Calculations on Se on F's site in α-AlF3 in R-3c with r2SCAN with HSE06 band edges (remark: this method missed its lab check) yield a lowest thermodynamically stable charge state of -1 e.
With r2SCAN+rVV10 with HSE06 band edges, we obtain for the Ag(Sb) defect in orthorhombic antimony(III) sulfide (on the 4c site with 6 S neighbours at a mean 2.84 Å) (remark: a lower state may be missing; a charge may not be stable; a further charge may be stable) a lowest thermodynamically stable charge state of -4 e.
With r2SCAN+rVV10 with HSE06 band edges, we obtain for the Cd(As) defect in monoclinic arsenic(III) selenide (on the 4e site with 3 Se neighbours at a mean 2.42 Å) (remark: this method missed its lab check) a lowest thermodynamically stable charge state of -1 e.
With HSE06, we obtain for the Re(Al) defect in gallium aluminum phosphide (GaAl3P4) in P-43m, cubic (an ordered alloy) a lowest thermodynamically stable charge state of -1 e.
Calculations on Sr on Ge's site in cristobalite-like GeSe2 in I-42d with DD-RSH-CAM (remark: a further charge may be stable) yield a lowest thermodynamically stable charge state of -2 e.
With DD-RSH-CAM, we obtain for the Pt(Al) defect in indium aluminum arsenide (In3AlAs4) in P-43m, cubic (an ordered alloy) a lowest thermodynamically stable charge state of -1 e.
With HSE06, we obtain for interstitial Mo in zinc-blende CdTe in F-43m (remark: a lower state may be missing; a further charge may be stable; this method missed its lab check) a lowest thermodynamically stable charge state of 0.00 e.
Calculations on the Sb(Al) defect in gallium aluminum phosphide (Ga3AlP4) in P-43m, cubic (an ordered alloy) with DD-RSH-CAM (remark: a charge may not be stable) yield a lowest thermodynamically stable charge state of -1 e.
With r2SCAN with HSE06 band edges, we obtain for the Ni(Al) defect in indium aluminum phosphide (InAl3P4) in P-43m, cubic (an ordered alloy) (remark: this method missed its lab check) a lowest thermodynamically stable charge state of -2 e.
With r2SCAN with HSE06 band edges, we obtain for Gd on Al's site in Al7BN8 in Cm (an ordered alloy, on the 4b site with 4 N neighbours at a mean 1.90 Å) (remark: a charge may not be stable; the carriers may be the host's own; a further charge may be stable) a lowest thermodynamically stable charge state of -2 e.
With r2SCAN with HSE06 band edges, we obtain for interstitial Ag in MgAl2O4 spinel in Fd-3m (remark: a lower state may be missing; a further charge may be stable) a lowest thermodynamically stable charge state of -1 e.
Calculations on the Nb(Zn) defect in magnesium zinc selenide (MgZn3Se4) in P-43m, cubic (an ordered alloy) with DD-RSH-CAM yield a lowest thermodynamically stable charge state of 0.00 e.
With r2SCAN with HSE06 band edges, we obtain for the As(Zn) defect in Zn4SeS3 in P-43m, cubic (an ordered alloy) a lowest thermodynamically stable charge state of -1 e.
Calculations on Bi on Se's site in zinc-blende ZnSe in F-43m with HSE06 (remark: a further charge may be stable; not checked against measurements) yield a lowest thermodynamically stable charge state of -1 e.
With r2SCAN+rVV10 with HSE06 band edges, we obtain for the Pd(Mo) defect in 2H-molybdenum diselenide (remark: a charge may not be stable) a lowest thermodynamically stable charge state of -2 e.
With HSE06, we obtain for P on S's site in Ge4SeS3 in P-1 (an ordered alloy, on the 2i site with 3 Ge neighbours at a mean 2.44 Å) (remark: not checked against measurements) a lowest thermodynamically stable charge state of -1 e.